| Compound | Space group | System | Theory | Computed band-gap energy [eV] |
|---|---|---|---|---|
| ordered Hg0.5Zn0.5S(10-10) slab | P63mc | film thickness 6.8 Å | HSE06 | 1.9 |
| ordered Cd0.5Hg0.5S(100) slab | Pca21 | film thickness 7.2 Å | LDA | 1.3 |
| TiCoSi(001) slab | Pnma | film thickness 3.4 Å | PBE | 0.0 |
| GeSi2N4 | P21/m | - | LDA | 3.5 |